First-principles data

crystal & system & functional & remark & transition-state destabilization relative to the clean surface, both energies referenced to the gas (positive = less stable) [eV] \\
\hline
surface reaction Mo(C6H6)(CO)3* → Mo(cyclo[CCHCHCHCHCH])(CO)3* + H* on Mo(110) with a preadsorbed CO coverage of 9.1 per nm² & surface cell area 1.75 nm² & RPBE//rev-vdW-DF2 & the barrier may be too high, as the path starts above the reactants' lowest state; it binds differently on the clean surface & 3.53 \\
reaction Cu(P(CH3)3)(acac)* → Cu(P(CH3)3)* + acac* on Al-terminated θ-CuAl2(001) precovered with 21.9 Cu per nm² & 1.83 nm² cell, acac: acetylacetonate & r2SCAN+rVV10//rev-vdW-DF2 & the same calculation in rev-vdW-DF2 missed its lab check on clean surfaces' barriers; the saddle has no imaginary mode on a rigid slab; the surface itself rearranges; counts from the reactant's rearranged layer; the layer is metastable; the clean surface's value is doubtful & 0.53 \\
reaction Ir(EtCp)(cod)* → Ir(cod)* + (EtCp)* on Ir(111) precovered with 5.6 CO per nm² & 1.61 nm² cell, cod: 1,5-cyclooctadiene & RPBE//rev-vdW-DF2 & the barrier may be too high, as the path starts above the reactants' lowest state; DFT didn't follow the whole path; the clean surface's value is doubtful & 1.00 \\
the reaction SiH2I2* → SiHI2* + H* on Si-terminated tetragonal MoSi2(112) precovered with 5.6 I per nm² & 1.24 nm² cell & optB88-vdW//rev-vdW-DF2 & the same calculation in rev-vdW-DF2 missed its lab check on clean surfaces' barriers; the barrier may be far too high, as the path may not begin at the reactant's lowest pose; the surface itself rearranges; the layer rearranges into a higher form than its reference, and a lower one may exist; the search may have missed a lower arrangement of the layer; the clean surface was searched harder than the layer & 1.41 \\